First-principles data

HfAu₂In (Fm3̄m, no. 225), Cd-for-In substitution, site fraction 1/8 by DFT-PBEsol -> density of states within about 0.4 eV of the Fermi energy 0.287 states/eV per atom
Au13Ag3 (Amm2) by MS1 (remark: doubtful) -> density of states within about 0.4 eV of the Fermi energy 0.274 states/eV per atom